Simulation summary

Calculations on the Ta_n cluster (n = 4) on silylated α-cristobalite SiO2(101) (OSiMe3 coverage 2.4 nm⁻², OH coverage 2.4 nm⁻²) (lowest heaped or upright form) with r2SCAN+rVV10 (remark: may include a change of the surface itself; an atom lies within the surface) yield a shortest Ta-Ta bond length in the cluster of 2.51 Å, a minimum distance to surface H atoms of 2.26 Å, a total Bader charge of the cluster of 0.53 e, a ms of the cluster (Hirshfeld, net) of 0.0 μ_B and an adhesion energy of the cluster to the support, without cluster relaxation energy (positive = attractive) of 1.87 eV.
With r2SCAN+rVV10, we obtain for Ta_3 cluster on 1L-MoSe2 (lowest flat-lying form) a shortest Ta-Ta bond length in the cluster of 2.58 Å, a minimum distance to surface Se atoms of 2.46 Å, a total Bader charge of the cluster of 2.01 e, a ms of the cluster (Hirshfeld, net) of 0.3 μ_B and an adhesion energy of the cluster to the support, without cluster relaxation energy (positive = attractive) of 4.84 eV.
Calculations on a 4-atom Ta cluster on Rh(111) (lowest heaped or upright form) with GGA-PBEsol yield a shortest Ta-Ta bond length in the cluster of 2.55 Å, a minimum distance to surface Rh atoms of 2.46 Å, a total Bader charge of the cluster of 2.31 e, a ms of the cluster (Hirshfeld, net) of 0.5 μ_B and an adhesion energy of the cluster to the support, without cluster relaxation energy (positive = attractive) of 14.94 eV.